DFT results

compound	space group	system	theory	density of states within about 0.4 eV of the Fermi energy [states/eV per atom]
Nb5C2	P-1	neutral Nb vacancy (site 2 of 3), 28-atom cell	r2SCAN+D3(BJ)	0.620